DFT results

vacancy-ordered double perovskite dicesium tin hexaiodide was studied in HSE06 hybrid DFT, where its theoretical least direct gap equals 0.78 eV.
Within HSE06 hybrid DFT, tungstia (space group P4mm) is found to have a theoretical least direct gap of 2.94 eV. Experiment gives WO3 (P21/c) a smallest direct gap of 3.5 eV (direct optical gap, photoelectrochemical).
FrTi2F6 (space group C2/c) was studied in r²SCAN+U, where its theoretical least direct gap equals 0.19 eV.
Within HSE06 hybrid DFT, TlYSe2 (space group R-3m) is found to have a theoretical least direct gap of 2.58 eV.
Within r2SCAN meta-GGA, Cs2ScRe(CN)6 (space group Fm-3m) is found to have a theoretical least direct gap of 2.41 eV.
Sr2TiGeO6 (space group P4/mmm) was studied in r2SCAN meta-GGA, where its theoretical least direct gap equals 2.74 eV.
Li2Co2GeS5 (space group C2) was studied in DFT (PBEsol), where its theoretical least direct gap equals 0.28 eV.
LiTlHgSe2 (space group P42/mmc) was studied in r²SCAN+rVV10, where its theoretical least direct gap equals 1.47 eV.
TlThF5 (space group Amm2) was studied in HSE06 hybrid DFT, where its theoretical least direct gap equals 5.28 eV, its density equals 6.82 g/cm³ and its energy above competing phases equals 134 meV/atom.
Within HSEsol, Cu2ZnB2S5 (space group C2) is found to have a theoretical least direct gap of 3.24 eV, a density of 4.20 g/cm³ and an energy above competing phases of 41 meV/atom.
Sr2LuTa3O11 (space group P21/m) was studied in HSE06 hybrid DFT, where its theoretical least direct gap equals 5.58 eV, its theoretical band gap with spin-orbit coupling equals 5.49 eV, its density equals 8.25 g/cm³ and its energy above competing phases equals 31 meV/atom.
Within r²SCAN+U+rVV10, MnSnF6 (space group R-3) is found to have a theoretical least direct gap of 2.92 eV.
Within HSE06 hybrid DFT, SrCuMnF7 (space group C2/c) is found to have a theoretical least direct gap of 2.86 eV.
CsAgBr2 (space group Cmcm) was studied in HSE06 hybrid DFT, where its theoretical least direct gap equals 3.78 eV.
GaAl3P4 (space group P21) was studied in r²SCANh, where its theoretical least direct gap equals 2.58 eV, its density equals 2.79 g/cm³ and its energy above competing phases equals 9 meV/atom.
CsYMnSe3 (space group Cmcm) was studied in r²SCAN+rVV10, where its theoretical least direct gap equals 2.15 eV.
Si(NH3)H4 (space group R3m) was studied in HSE06 hybrid DFT, where its theoretical least direct gap equals 6.30 eV.
SrPuO4 (space group C2/m) was studied in r2SCAN meta-GGA, where its theoretical least direct gap equals 0.53 eV.
Within HSE06 hybrid DFT, NiWN2 (space group P63/mmc) is found to have a theoretical least direct gap of 0.26 eV.
LuCo2InO6 (space group P21/m) (NSP calculation) was studied in r2SCAN meta-GGA, where its theoretical least direct gap equals 0.96 eV.
Within r²SCAN+rVV10, Cs3Li2Au3Se4 (space group P2/m) is found to have a theoretical least direct gap of 1.91 eV.
Within HSE06 hybrid DFT, MgZrOsSn (space group F-43m) is found to have a theoretical least direct gap of 1.03 eV.
Hf2GeO6 (space group C2/c) was studied in HSE06 hybrid DFT, where its theoretical least direct gap equals 4.98 eV.
Within DFT (PBE), Hf2SbS5Br (space group Pc) is found to have a theoretical least direct gap of 1.19 eV.